First-principles data

A surface Ru atom (bonded to 9 Ru, and to 2 C of the adsorbate; 1.2 Å below the adsorbate-free surface's top heavy atom) beside the adsorbed product of the step RuCp2 → C10H9Ru* + H* (RuCp2 dissociates at a C-H bond of a ring) on O-precovered Ru(0001) (0.25 ML, hcp sites, 2×2) (θ = 0.99 nm⁻²) was studied in r2SCAN+rVV10 (remark: the product may have lower forms), where its shortest Ru–Ru bond length equals 2.57 Å, its largest bond length d(Ru–Ru) equals 2.73 Å, its length of the shortest ruthenium–carbon bond to the adsorbate equals 2.49 Å and its maximum Ru–C bond distance to the adsorbate equals 2.56 Å.